Compound; Symmetry; Case; Method; Remark; Result
La2ScInO6; P21/c; (010) surface, 11.3 Å film; LDA; -; EA 3.2 eV
CuIr2Mg3; Cmmm; -; HSE; doubtful: it includes the strain energy of another functional's geometry; ΔH_f -0.4 eV atom⁻¹
V3TiN4; Pm-3m; -; r²SCAN; -; electronic density of states near the Fermi level (within about 0.4 eV) 0.759 states/eV per atom
PtSe; P42/m; (110) face, 11.9 Å film; TASK; -; work function φ 4.5 eV
indium sulfide (In2S3); -; chlorine-for-sulfur substitution (site 3 of 3) in a sheet, 1 in 12; r²SCAN; doubtful; "total spin magnetic moment of the cell 0.333 Bohr magnetons; maximum atom-resolved spin moment 0.070 Bohr magnetons"
In2NbTa2Se6; R32; -; GGA-PBEsol; -; wavenumber of the lowest-lying optical phonon at the Brillouin zone centre (negative if imaginary) 30.22 cm⁻¹
ScInCrF6; C2; (100) surface, 11.6 Å film; r²SCAN+rVV10; doubtful: it includes the strain energy of another functional's geometry; surface energy σ 0.4 J/m²
InPtY2; -; slab model of the (110) surface, about 10 Å thick (on the ordered crystal's own axes); GGA-PBEsol; -; electronic density of states near the Fermi level (within about 0.2 eV) 0.677 states/eV per atom
FeMnCaSi2; I-4m2; -; r²SCAN; -; total magnetic moment per atom 0.8 μ_B/atom
Al4Ni16NbTa3; P-43m; -; r²SCAN+rVV10; -; volume per atom 12 Å3/atom
Lu5Ge3O; P63/mcm; neutral germanium vacancy defect, 36-atom cell, from the pure elements; r²SCAN; -; defect formation energy 3.8 eV
ZnCd4SeTe4; I-4m2; -; r²SCAN; -; volume per atom 33 Å3/atom